When an interstitial Cu atom at the (4,4) 4SSF on (0001) in hexagonal silicon carbide (SiC) (P63mc, #186) (4H polytype, Zhdanov symbol read towards the Si-terminated face, charge state q = +1) is calculated with r2SCAN (VASP) (remark: not checked against measurements; uncertain by about 0.01 eV from the potential step across the fault), the segregation energy at the lowest site near the fault centre, negative if bound, from the lower-energy side of the polar fault is 0.050 eV.

We ran r2SCAN+rVV10 on rescaled rev-vdW-DF2 geometries on one In atom filling a single Al vacancy in the top atomic layer of the Al-terminated (100) facet of NiAl (remark: the same calculation in rev-vdW-DF2 missed its lab check on pure metals; run without spin, though it may be magnetic) and found that its energy of segregation from the corresponding site 5.7 Å deep to this site (negative if favorable) is -1.53 eV.